## MoW$_2$Ta$_3$, thin film exposing the (100) face, roughly 8 angstroms thick, using the ordered phase's crystallographic axes
DFT-r2SCAN results
WF: 3.87 eV

## Mo$_2$W$_4$Nb (Fmm2), (100)-oriented surface, 7.9 Å thick film
DFT-PBEsol results
WF: 4.20 eV

## Ga$_2$Ni$_8$Sb (C2/m), (001)-oriented surface, 5.5 Å thick film
HSEsol results
WF: 4.62 eV

## CrCoP$_2$ (Pmc2$_1$), (110)-oriented surface, 8.2 Å thick film
DFT-PBEsol results
WF: 5.09 eV